melt-quenched amorphous InGaZnO4 (quench rate 3 K/ps), O atom (neighbours Ga at 1.91 Å (which has 5 O), Ga at 1.92 Å (5 O), Zn at 1.94 Å (4 O); 2.79 Å from the defect) at an O vacancy holding one H (charge +1; as H on metal; the missing O was bonded to 1 Ga and 3 Zn; nearest metals Ga at 1.8 Å, Zn at 1.9 Å, Zn at 2.9 Å, Zn at 3.1 Å and Ga at 3.3 Å) by LAK on r²SCAN geometries (remark: such values missed their lab check; a learned potential made the glass; includes a lasting rearrangement of the glass) => C_Q (e²qQ/h) of ¹⁷O 4.41 MHz, quadrupolar asymmetry 0.53